Calculated properties

| compound | system | functional | remark | result |
|---|---|---|---|---|
| CH3CH* → CH3C* + H* on the N-terminated ε-TaN(10-11) surface | - | rev-vdW-DF2 | not checked against measurements | ΔE_r (each adsorbed species calculated separately) -0.69 eV |
| clean Ru(0001) surface | reaction HfCp2Cl2 → C10H9Cl2Hf* + H* (by C-H scission; HfCp2Cl2 = dichlorobis(cyclopentadienyl)hafnium) at a full inhibitor layer of acetic acid (bound by AcOH → C2H3O2* + ½ H2; 7.6 per nm²), 1.57 nm² supercell, gas pressure 10 Pa | transition-state theory on rev-vdW-DF2//r²SCAN+rVV10 | not checked against measurements; a surface atom is drawn up, over an unknown barrier; from a constrained structure, not a true saddle; with estimated vibrations | common logarithm of the forward reaction rate coefficient (per second, from the adsorbed state) at 250 °C -45.7 |